Computed values

Compound & Symmetry & Theory & Result \\
\hline
Ga2Ag2TeSe3 & C2, #5 & the study of doping limits (r2SCAN, against HSE06's band edges) & n-type dopability limit below the conduction-band minimum (CBM) 0.29 eV; p-type pinning energy relative to the VBM -0.04 eV; larger of the n-type and p-type doping limits 0.29 eV \\
Ca2HfO4 (calcium hafnium oxide) & Pbam, #55 & the study of doping limits (r2SCAN, against HSE06's band edges) & n-type dopability limit below the conduction-band minimum (CBM) 0.253 eV; p-type pinning energy relative to the VBM 1.47 eV \\
Al17O21N3 & P1, #1 & the study of doping limits (r2SCAN, against HSE06's band edges) & n-type dopability limit below the conduction-band minimum (CBM) 1.50 eV; p-type pinning energy relative to the VBM 3.18 eV \\
ZrS3 (zirconium sulfide) & P21/m, #11 & the study of doping limits (r2SCAN+rVV10, against HSE06's band edges) & n-type dopability limit below the conduction-band minimum (CBM) -0.71 eV; p-type pinning energy relative to the VBM -0.38 eV \\